Calculated properties

[PBEsol on HSE06 geometries] HfO2 (Pca21), nearest-neighbor Si_Hf–Y_Hf pair, q = 0, S = 1/2, approximately C1 symmetry (remark: a lower, rearranged state exists; the electron may be partly the host's own): total hafnium spin population = -0.02 electrons, total oxygen spin population = 1.02 electrons, total silicon spin population = 0.00 electrons, total yttrium spin population = 0.00 electrons
[DD-PBE0 on HSE06 geometries] HfZrO4 (Pc), nearest-neighbor La_Hf–W_Hf pair, polar o-phase, (001) planes stacked Hf/Zr/Hf/Zr, q = -2, spin state S = 3/2, local symmetry ~C1: total hafnium spin population = 0.03 electrons, total lanthanum spin population = 0.01 electrons, total oxygen spin population = 0.64 electrons, total tungsten spin population = 2.17 electrons, total zirconium spin population = 0.16 electrons